Calculated properties

C diffusion along the coincidence interface of Rh(111) with TiN(001), periodic interface cell with 16:11 surface cells, 4.3° between the lattices, TiN strain 2.4% × -0.8% by r²SCAN (remark: this method missed its lab check; an idealized interface) → energy barrier for interstitial carbon migration parallel to [-101] 1.31 eV, energy barrier for interstitial carbon migration parallel to [1-21] 1.31 eV
interfacial diffusion of C at the Rh(111)/Ti(0001) coincidence interface, coincidence lattice with 16:13 surface cells, θ = 13.9°, ε(Ti) = 1.6%, 1.6% by r²SCAN (remark: this method missed its lab check; an idealized interface; the defect probably lies lower away from the interface) → energy barrier for interstitial carbon migration parallel to [-101] 0.77 eV, energy barrier for interstitial carbon migration parallel to [1-21] 0.77 eV
C diffusion along the Σ13 (510)[001] symmetric tilt grain boundary in fcc Cu by GGA-PBEsol (remark: the same calculation in r2SCAN missed its lab check) → energy barrier for interstitial carbon migration parallel to [001] 0.63 eV, energy barrier for interstitial carbon migration parallel to [1-50] 1.51 eV